Q: What does DFT (r2SCAN) give for Cu2ZnGa (space group Pnma)?
A: The volume is 12.8 Å³/atom.

Q: What does DFT (r2SCAN) give for Y3Ni4In13 (space group Pm-3n)?
A: The net moment is 0.00 μB/atom.

Q: What does PBEsol, at 300 K with vibrations give for Ti3NbCN3 (space group R3m)?
A: The volume at 300 K with vibrations by PBEsol is 9.86 Å³ per atom.

Q: What does DFT-PBEsol give for NbSiAs (space group P4/nmm)?
A: The density is 6.84 g/cm³ and the states at Fermi level is 0.19 per eV per atom.

Q: What does DFT (r2SCAN) give for ThCoP (space group P-6m2)?
A: The density is 9.87 g/cm³, the energy above competing phases is 96 meV/atom, the cohesive energy is 5.75 eV/atom and the states at Fermi level is 0.66 per eV per atom.

Task: estimate the DFT (r2SCAN) result for GeSbTe2 (space group R-3m).
Answer: density 6.53 g/cm³, energy above competing phases 171 meV/atom, cohesive energy 2.67 eV/atom and states at Fermi level 0.72 per eV per atom
When GeSbTe2 (NaCl type, metastable, Fm-3m) is measured, the density is 6.48 g/cm³ (film, X-ray reflectometry).

Q: What does r2SCAN+D4 give for PtTiS4 (space group P-3m1)?
A: The net moment is 0.00 μB/atom.

Q: What does r2SCAN+D4 give for WMoSeS3 (space group P3m1)?
A: The energy of formation is -0.87 eV/atom.

Task: estimate the r2SCAN+rVV10 result for ThPo (space group P6_3/mmc).
Answer: net moment 0.00 μB/atom

Task: estimate the r2SCAN+rVV10 result for CdBi2Se (space group P63/mmc).
Answer: net moment 0.00 μB/atom

Q: What does r2SCAN+rVV10 give for TaNbN2I2 (space group Pmm2)?
A: The net moment is 0.00 μB/atom.

Q: What does DFT (r2SCAN) give for MgPd2Zn (space group P4/mmm)?
A: The energy of formation is -0.66 eV/atom.

Task: estimate the DFT (r2SCAN) result for HgCd(SCN)4 (space group I-4).
Answer: density 3.16 g/cm³, energy above competing phases 306 meV/atom and cohesive energy 4.35 eV/atom
In experiments on it, the density is 3.25 g/cm³ (calculated from X-ray cell).

Q: What does r2SCAN+D4 give for Zr2Te3 (space group P3m1)?
A: The energy of formation is -1.00 eV/atom.

Task: estimate the r2SCAN+rVV10 result for CuBr (space group Cmcm).
Answer: net moment 0.00 μB/atom

Task: estimate the r2SCAN+rVV10 result for BaSbO3 (space group R-3).
Answer: volume 15.1 Å³/atom

Task: estimate the DFT-PBEsol result for Heusler LiPd2Ga (space group Fm-3m).
Answer: energy of formation -0.70 eV/atom

Q: What does DFT (r2SCAN) give for o-ZrRuP?
A: The share of sunlight that a flat surface absorbs is 48 %, the plasmonic quality −ε1/ε2 at 633 nm is 0.00, the reflectance at 633 nm is 56 %, the transmittance of daylight through a film 10 nm thick is 21 % and the contrast of the reflectance between polarisations at 633 nm is 8 points.

Q: What does DFT (r2SCAN) give for HF (space group Cmc2_1)?
A: The largest coupling of a longitudinal thickness vibration is 27.1 %, the largest longitudinal piezoelectric strain coefficient is 16.2 pC/N, the largest longitudinal piezoelectric stress coefficient is 0.99 C/m², the largest transverse coefficient e31,f of a clamped film is 0.17 C/m², the largest longitudinal piezoelectric voltage coefficient is 280.5 mV m/N and the largest harvesting figure e31,f²/ε is 1.1 GPa.

Task: estimate the r2SCAN+rVV10 result for PaSb2 (space group P4/nmm).
Answer: computed band gap 0.00 eV

Q: What does DFT (r2SCAN) give for MgIrPt6 (space group Fm-3m)?
A: The share of sunlight that a flat surface absorbs is 21 %, the plasmonic quality −ε1/ε2 at 633 nm is 1.19, the reflectance at 633 nm is 78 %, the transmittance of daylight through a film 10 nm thick is 21 %, the contrast of the reflectance between polarisations at 633 nm is 0 points and the ratio of the second-greatest to the greatest of the three principal plasma energies is 1.

Task: estimate the DFT (r2SCAN) result for CdSbSe2I (space group C2/m).
Answer: energy of formation -0.51 eV/atom

Q: What does DFT (r2SCAN) give for MgRu2P2 (space group I4/mmm)?
A: The volume is 14.8 Å³/atom.

Q: What does a calculation of effective masses (r2SCAN on HSE06's structure, without spin-orbit coupling) give for HgIn2S4 (space group Fd-3m)?
A: The mean hole mass is 1.15 mₑ, the density-of-states mass of the electrons is 0.10 mₑ, the electron mass in the lightest direction is 0.10 mₑ, the electron mass in the heaviest direction is 0.10 mₑ, the electrons' distance to the next band at their edge is 0.76 eV and the density-of-states mass of the holes is 7.15 mₑ.

Task: estimate the hybrid DFT (HSE06) result for NaSnP (space group P63mc).
Answer: computed least direct gap 1.50 eV

Task: estimate the r2SCAN+rVV10 result for RbAuS2 (space group P4/mbm).
Answer: volume 25.9 Å³/atom

Q: What does DFT-PBEsol give for ZrSb (space group P2_13)?
A: The phonon-limited resistivity at 300 K along the best direction is 20.10 μΩ cm, the ratio of the highest to the lowest resistivity by direction is 1.00, the phonon-limited resistivity at 77 K by Ziman's formula is 3.04 μΩ cm, the rise of the phonon-limited resistivity with temperature at 300 K is 0.36 % per K, the Drude lifetime of the electrons at 300 K is 16.9 fs and the plasma energy in PBEsol is 3.80 eV.

Q: What does r2SCAN+rVV10 give for Lu4ReTe2 (space group R-3m)?
A: The volume is 26.0 Å³/atom.

Task: estimate the DFT (r2SCAN) result for K2PbIn2O6 (space group C2/m).
Answer: computed band gap 2.20 eV

Task: estimate the hybrid DFT (HSE06) result for Cs3CaF5 (space group Immm).
Answer: computed least direct gap 7.61 eV

Q: What does hybrid DFT (HSE06) give for KBe2(CO3)2F (space group R3)?
A: The computed least direct gap is 7.79 eV.

Q: What does DFT (r2SCAN) give for LiV2ReO9 (space group P4/n)?
A: The volume is 14.1 Å³/atom.